Simulation summary

Compound, Space group, Functional, Interband ε2 (0.5 eV), Interband ε2 (0.75 eV), Interband ε2 (1 eV), Interband ε2 (1.25 eV), Interband ε2 (1.5 eV), Interband ε2 (2 eV)
AgInBi, Immm, r2SCAN+rVV10, 78, 70, 51, 46, 42, 24